DFT results

- interstitial H near the orthorhombic HfO2(100)/amorphous SiO2 interface, 1.8 Å into the amorphous SiO2 from interface 1, bonded to 1 O at charge +1, bonded to 1 Si at charge -1: hybrid DFT (HSE06) (remark: one site in one model) net spin moment, q = -1 0.00 μB, distance from the H atom to its nearest bonded neighbor, Si, in the -1 charge state 1.469 Å, net atomic charge on the H atom from IAO population analysis, charge state -1 -0.17 e
- O_C + H near the 4H-SiC/SiO2 interface (polar faces), 4.2 Å into the 4H-SiC from interface 1, the Si face, (0001), of 4H-SiC against SiO2: hybrid DFT (HSE06) (remark: one site in one model) net spin moment, q = +1 0.00 μB
- interstitial H near the interface of Si3N4 on Si(111), 1.3 Å into the amorphous Si3N4 from interface 2, bonded to 1 N at charge +1, bonded to 1 N at charge -1: hybrid DFT (HSE06) (remark: one site in one model; its rebonding leaves an atom further out short of a bond; the H stays a proton, with its electrons on the stack's own atoms) net spin moment, q = 0 1 μB, distance from the H atom to its nearest bonded neighbor, N, in the 0 charge state 1.013 Å, net atomic charge on the H atom from IAO population analysis, charge state 0 0.31 e, largest Hirshfeld atomic magnetic moment, on Si, in charge state 0 0.44 μB
- As on Ga's site with added H near the interface of Al2O3 on cation-terminated In0.5Ga0.5As(001), 3.1 Å into the In0.5Ga0.5As from interface 1, the upper cation-terminated (001) face of In0.5Ga0.5As against Al2O3: hybrid DFT (HSE06) (remark: one site in one model; the passivant doesn't stay bonded at the defect) net spin moment, q = +1 0.00 μB
- K_i near the a-SiO2/a-InGaZnO4 interface, 2.0 Å into the amorphous SiO2 from interface 2, bonded to 6 O at charge +1: hybrid DFT (HSE06) (remark: one site in one model) net spin moment, q = +1 0.00 μB, distance from the K atom to its nearest bonded neighbor, O, in the +1 charge state 2.482 Å, net atomic charge on the K atom from IAO population analysis, charge state +1 0.91 e
- V_As with 2 H added near the interface of Al2O3 on As-terminated GaAs(001), 0.7 Å into the GaAs from interface 1, the upper As-terminated (001) face of GaAs against Al2O3: hybrid DFT (HSE06) (remark: one site in one model) net spin moment, q = 0 1 μB, largest Hirshfeld atomic magnetic moment, on Ga, in charge state 0 0.42 μB
- regular Si-Si bond with added H and F near the interface of SiO2 on Si(001) (model 2), 1.9 Å into the Si from interface 1: hybrid DFT (HSE06) (remark: one site in one model) net spin moment, q = 0 0.00 μB
- an O vacancy near the interface of Al2O3/SiO2 on Si(001), 2.2 Å into the amorphous SiO2 from interface 3, the second interface of SiO2 with Al2O3, at a site bonded to 1 Al + 1 Si: hybrid DFT (HSE06) (remark: one site in one model) net spin moment, q = +2 0.00 μB, smallest Si-Al spacing across the vacancy for defect charge +2 4.14 Å
- Zn_Hf in free-standing monolayer 1T-HfS2: hybrid DFT (HSE06) (remark: such sites, shapes and spins missed their lab check) overall spin moment when the charge is +2 0.0 μB, d_min(Zn–S) in charge state +2 2.25 Å, Bader charge of the Zn atom in charge state +2 0.91 e, overall spin moment when the charge is +1 1 μB, d_min(Zn–S) in charge state +1 2.27 Å, Bader charge of the Zn atom in charge state +1 0.93 e
- nitrogen on the oxygen site near the interface of SiO2 on polar-face Al0.25Ga0.75N, 2.2 Å into the amorphous SiO2 from interface 1, the metal face, (0001), of Al0.25Ga0.75N against SiO2, at a site bonded to 2 Si: hybrid DFT (HSE06) (remark: one site in one model) net spin moment, q = 0 1 μB, distance from the N atom to its nearest bonded neighbor, Si, in the 0 charge state 1.747 Å, net atomic charge on the N atom from IAO population analysis, charge state 0 -0.78 e, largest Hirshfeld atomic magnetic moment, on N, in charge state 0 0.77 μB
- O vacancy near the interface between amorphous Al2O3 and monolayer WSe2, Al2O3 on top, 3.8 Å into the amorphous Al2O3 from interface 2, at a site bonded to 3 Al: HSE06+D3(BJ) (remark: one site in one model) net spin moment, q = +1 1 μB, shortest distance between Al atoms on opposite sides of the vacancy, charge state +1 3.33 Å, largest Hirshfeld atomic magnetic moment, on Al, in charge state +1 0.39 μB
- V_O + H near the Al2O3/GaN(0001) interface, 2.7 Å into the amorphous Al2O3 from interface 1, the Ga face, (0001), of GaN against Al2O3: hybrid DFT (HSE06) (remark: one site in one model; the passivant doesn't stay bonded at the defect; its depth differs with its charge) net spin moment, q = +3 0.00 μB, distance from the H atom to its nearest bonded neighbor, O, in the +3 charge state 0.963 Å, net atomic charge on the H atom from IAO population analysis, charge state +3 0.40 e